| Formula | Space group | System | Theory | Remark | Formation energy E_f [eV] |
|---|---|---|---|---|---|
| Sn8Ge7Si | P3m1 | neutral Si-on-Ge antisite (site 6 of 7), 48-atom cell, from the pure elements | SevenNet-0 (machine-learned potential) | - | 0.13 |
| Al4CoRh3 | #123 | neutral aluminum vacancy (8-fold site), 32-atom cell, from the pure elements | DFT-HSE06 | doubtful: it includes the strain energy of another functional's geometry | 3.19 |
| Al2Mo3NbC2 | #156 | neutral aluminum on the molybdenum site (site 3 of 3), 32-atom cell, from the pure elements | WC | doubtful: it includes the strain energy of another functional's geometry | 1.03 |
| CaMg4Sn3 | P4/mmm | neutral Ca-on-Sn antisite (8-fold site), 32-atom cell, from the pure elements | DFT-HSE06 | doubtful: it includes the strain energy of another functional's geometry | 3.76 |
| YHf2Rh3 | P4/mmm | neutral Y vacancy, 24-atom cell, from the pure elements | DFT-HSE06 | doubtful: it includes the strain energy of another functional's geometry | 2.55 |
| SnGa3Cu4La2 | #115 | neutral copper on the gallium site (4-fold site), 30-atom cell, from the pure elements | DFT-r2SCAN | doubtful | 0.75 |
| Hf2CrN3 | Immm | neutral H interstitial, 30-atom cell, from the pure elements | DFT-PBEsol | - | 1.65 |
| AlGaSSe2 | #9 | neutral aluminum on the gallium site, 30-atom cell, from the pure elements | r2SCAN+D3(BJ) | doubtful: it includes the strain energy of another functional's geometry | -0.83 |
| Cu2Pd7 | #162 | neutral palladium vacancy (next to 6 Cu and 6 Pd), 27-atom cell, Pd-rich | DFT-r2SCAN | - | 1.37 |
| Rh3La4 | #220 | neutral rhodium vacancy, 28-atom cell, Rh-rich | vdW-DF3-opt2 | doubtful: it includes the strain energy of another functional's geometry | 1.36 |
| Hf3Si | #139 | neutral hafnium vacancy (site 2 of 2), 36-atom cell, Hf-rich | DFT-PBEsol | doubtful | 1.09 |
| MgZr3N | Pm-3m | neutral N vacancy, 35-atom cell, from the pure elements | DFT-PBEsol | - | 4.69 |
| In8PAs6Sb | #25 | neutral indium vacancy (next to 2 As, 1 P and 1 Sb), 32-atom cell, from the pure elements | DFT-PBEsol | doubtful | 2.38 |
| Al5AgNi4 | #123 | neutral nickel on the silver site, 40-atom cell, from the pure elements | SevenNet-l3i5 (machine-learned potential) | - | -0.39 |
| Cu3Rh3S8 | #166 | neutral sulfur vacancy (next to 2 Cu and 2 Rh), 28-atom cell, from the pure elements | SevenNet-l3i5 (machine-learned potential) | - | 0.91 |
| CuNbSe2 | #186 | neutral niobium vacancy, 32-atom cell, from the pure elements | optB88-vdW | doubtful: it includes the strain energy of another functional's geometry | 2.69 |
| Zn2CdBeS4 | #160 | neutral zinc on the beryllium site, 32-atom cell, from the pure elements | DFT-HSE06 | doubtful: it includes the strain energy of another functional's geometry | 0.03 |
| BiPd14Pt | #38 | neutral platinum on the palladium site (site 2 of 7), 32-atom cell, from the pure elements | MACE-MPA-0 (machine-learned potential) | - | 0.00 |
| ScNi2Si | P63/mmc | neutral Ni-on-Si antisite, 32-atom cell, from the pure elements | PET-OMat-S (machine-learned potential) | - | 1.83 |
| TiSnS4 | P-3m1 | neutral S vacancy (site 1 of 4), 36-atom cell, from the pure elements | DFT-r2SCAN | doubtful: it includes the strain energy of another functional's geometry | 1.71 |
| GeSi3 | #6 | neutral silicon vacancy (site 2 of 12), 32-atom cell, Ge-rich | MACE-MPA-0 (machine-learned potential) | - | 2.88 |
| Ga4Al2PAs5 | Pm | neutral Cu interstitial, 24-atom cell, from the pure elements | DFT-HSE06 | doubtful: it includes the strain energy of another functional's geometry | 2.25 |
| MgNiSi3 | I4mm | neutral Si vacancy (5-fold site), 25-atom cell, from the pure elements | DFT-HSE06 | doubtful: it includes the strain energy of another functional's geometry | 1.15 |
| TiHfGe2O8 | #3 | neutral oxygen vacancy (site 3 of 4), 24-atom cell, from the pure elements | DFT-PBEsol | - | 3.89 |
| KRb4H5 | #166 | neutral rubidium vacancy (site 2 of 2), 40-atom cell, from the pure elements | DFT-r2SCAN | - | 3.27 |
| Sc4Y3N7 | #166 | neutral yttrium on the scandium site (site 1 of 2), 42-atom cell, from the pure elements | DFT-HSE06 | doubtful: it includes the strain energy of another functional's geometry | 0.53 |
| ZnSn2O3 | #31 | neutral oxygen vacancy (next to 1 Sn and 2 Zn), 24-atom cell, from the pure elements | MACE-MPA-0 (machine-learned potential) | doubtful: it includes the strain energy of another functional's geometry | 3.41 |
| Al6PAs5 | #115 | neutral arsenic on the aluminum site (site 2 of 3), 48-atom cell, from the pure elements | WC | doubtful: it includes the strain energy of another functional's geometry | 2.27 |
| Mo2CeCSi2 | #123 | neutral cerium vacancy, 24-atom cell, from the pure elements | revTPSS | doubtful: it includes the strain energy of another functional's geometry | 5.50 |
| ZnCu2GeS3Te | #8 | neutral zinc on the tellurium site, 32-atom cell, from the pure elements | DFT (LDA) | doubtful: it includes the strain energy of another functional's geometry | 1.68 |
| SnInCu | #166 | neutral copper vacancy, 24-atom cell, from the pure elements | OFR2 | doubtful: it includes the strain energy of another functional's geometry | 0.36 |
| Al3Co2Nb | #123 | neutral aluminum vacancy (4-fold site), 24-atom cell, from the pure elements | DFT-HSE06 | doubtful: it includes the strain energy of another functional's geometry | 3.22 |